| Compound | Symmetry | Theory | Result |
|---|---|---|---|
| tetragonal GaInAl2N4 | I-4 | MACE-MPA-0 (machine-learned potential) | shear modulus (Hill average) 95.07 GPa; Young's modulus (Hill average) 241.8 GPa; energy of mixing from In3GaN4 and Al3GaN4 in the I-42m structure 14.3 meV/atom; Poisson's ratio (Hill average) 0.272; Vickers hardness (empirical estimate) 14.36 GPa; longitudinal speed of sound in a polycrystal 7.727 km/s |
| cubic PoSe3 | Im-3m | PET-MAD-S 1.6 (machine-learned potential) | shear modulus (Hill average) 15.03 GPa; Young's modulus (Hill average) 41.92 GPa; highest zone-centre vibration of the computed cell 149.6 cm⁻¹; energy of mixing from Po and Se in the Pm-3m structure 7.279 meV/atom; Poisson's ratio (Hill average) 0.394; longitudinal speed of sound in a polycrystal 3.479 km/s |
| tetragonal AuPd2Cr | P4/mmm | PET-OMat-S (machine-learned potential) | shear modulus (Hill average) 65.06 GPa; Young's modulus (Hill average) 165.6 GPa; elastic constant C11 180.4 GPa; elastic constant C12 79.76 GPa; elastic constant C13 97.89 GPa; elastic constant C33 179.6 GPa |
| Co4Ni3Pt2Cu | Cm | PET-OMat-S (machine-learned potential) | shear modulus (Hill average) 76.99 GPa; Young's modulus (Hill average) 204.1 GPa; highest zone-centre vibration of the computed cell 274.8 cm⁻¹; energy of mixing from Co4Ni5Cu and Co4Pt5Cu in the Cm structure -23.95 meV/atom; Poisson's ratio (Hill average) 0.326; longitudinal speed of sound in a polycrystal 5.003 km/s |
| orthorhombic LuYCsBr7 | Amm2 | GGA-PBEsol | shear modulus (Hill average) 14.39 GPa; Young's modulus (Hill average) 37.14 GPa; highest zone-centre vibration of the computed cell 192.6 cm⁻¹; energy of mixing from CsY2Br7 and CsLu2Br7 in the Cmmm structure 0.873 meV/atom; Poisson's ratio (Hill average) 0.290; longitudinal speed of sound in a polycrystal 3.248 km/s |
| Ag2SiSTe2 | Cmc21 | PET-OMAD-S (machine-learned potential) | shear modulus (Hill average) 12.67 GPa; Young's modulus (Hill average) 34.85 GPa; highest zone-centre vibration of the computed cell 423.2 cm⁻¹; Poisson's ratio (Hill average) 0.375; longitudinal speed of sound in a polycrystal 3.337 km/s; transverse speed of sound in a polycrystal 1.492 km/s |
| tetragonal Cu2YO4 | I4_1/a | MACE-MPA-0 (machine-learned potential) | shear modulus (Hill average) 53.12 GPa; Young's modulus (Hill average) 142.4 GPa; elastic constant C11 205.3 GPa; elastic constant C12 103.7 GPa; elastic constant C13 101.8 GPa; elastic constant C33 341.7 GPa |
| orthorhombic Ga4InAs4Sb | Imm2 | GGA-PBEsol | shear modulus (Hill average) 35.43 GPa; Young's modulus (Hill average) 89.18 GPa; Poisson's ratio (Hill average) 0.259; Vickers hardness (empirical estimate) 5.350 GPa; longitudinal speed of sound in a polycrystal 4.471 km/s; transverse speed of sound in a polycrystal 2.552 km/s |
| VIr2Zn | P4/mmm | PET-OMAD-S (machine-learned potential) | shear modulus (Hill average) 93.10 GPa; Young's modulus (Hill average) 247.0 GPa; elastic constant C11 377.7 GPa; elastic constant C12 140.7 GPa; elastic constant C13 206.9 GPa; elastic constant C33 278.2 GPa |
| monoclinic BaAs2P | C2/m | GGA-PBEsol | shear modulus (Hill average) 23.25 GPa; Young's modulus (Hill average) 59.09 GPa; Poisson's ratio (Hill average) 0.271; longitudinal speed of sound in a polycrystal 3.806 km/s; transverse speed of sound in a polycrystal 2.133 km/s |
| trigonal TlAg2NaSe2 | P-3m1 | SevenNet-0 (machine-learned potential) | shear modulus (Hill average) 6.40 GPa; Young's modulus (Hill average) 17.85 GPa; elastic constant C11 59.31 GPa; elastic constant C12 48.12 GPa; elastic constant C13 18.57 GPa; elastic constant C33 22.45 GPa |
| orthorhombic Au6Ca3Si2Ge4 | Fmm2 | PET-OMat-S (machine-learned potential) | shear modulus (Hill average) 16.07 GPa; Young's modulus (Hill average) 44.98 GPa; highest zone-centre vibration of the computed cell 343.4 cm⁻¹; energy of mixing from CaAu2Ge2 and CaAu2Si2 in the I4/mmm structure -1.696 meV/atom; Poisson's ratio (Hill average) 0.400; longitudinal speed of sound in a polycrystal 3.299 km/s |
| rhombohedral AuBa2O2F | R-3m | r²SCAN | shear modulus (Hill average) 11.41 GPa; Young's modulus (Hill average) 31.64 GPa; elastic constant C11 83.36 GPa; elastic constant C12 56.94 GPa; elastic constant C13 40.98 GPa; elastic constant C33 39.02 GPa |
| cubic Ni3Ti5 | Im-3m | GGA-PBEsol | shear modulus (Hill average) 26.81 GPa; Young's modulus (Hill average) 76.01 GPa; elastic constant C11 201.4 GPa; elastic constant C12 129.7 GPa; elastic constant C44 22.04 GPa; Poisson's ratio (Hill average) 0.417 |
| rhombohedral In5P3As2 | R-3m | SevenNet-0 (machine-learned potential) | shear modulus (Hill average) 36.41 GPa; Young's modulus (Hill average) 93.85 GPa; elastic constant C11 119.5 GPa; elastic constant C12 47.29 GPa; elastic constant C13 53.21 GPa; elastic constant C33 119.9 GPa |
| orthorhombic Hg6CdSeS6 | Imm2 | PET-OMat-S+D3(BJ) (machine-learned potential) | shear modulus (Hill average) 15.79 GPa; Young's modulus (Hill average) 43.22 GPa; highest zone-centre vibration of the computed cell 280.3 cm⁻¹; Poisson's ratio (Hill average) 0.369; longitudinal speed of sound in a polycrystal 3.258 km/s; transverse speed of sound in a polycrystal 1.485 km/s |